First-principles data

Li3SF (space group R-3c) / HSE06 / calculated smallest direct gap: 5.95 eV
Mg2ScAlSe5 (space group P-3m1) / HSE06 / calculated smallest direct gap: 1.30 eV
MoMnTeO6 (space group P21212) / HSE06 / calculated smallest direct gap: 3.19 eV
Cd5K3Cs2P5 (space group Amm2) / HSE06 / calculated smallest direct gap: 0.96 eV
PtRb2As2S6 (space group P-3) / HSE06 / calculated smallest direct gap: 2.16 eV
Y7Te8I5 (space group Imm2) / r²SCAN+rVV10 / calculated smallest direct gap: 0.70 eV
PdGeF6 (space group R-3) / HSE06 / calculated smallest direct gap: 4.29 eV / mass density: 4.54 g/cm3
Cs2YAlF6 (space group Fm-3m) / HSE06 / calculated smallest direct gap: 4.58 eV
Cs2HfF6 (space group Cmcm) / HSE06 / calculated smallest direct gap: 8.87 eV
vanadium(II) oxide (VO) (space group C2/m) / r²SCAN / calculated smallest direct gap: 1.86 eV
AgLi4Cl5 (space group C2/m) / HSE06 / calculated smallest direct gap: 5.55 eV
sodium germyl (NaGeH3) (space group Pnma) / HSE06 / calculated smallest direct gap: 2.95 eV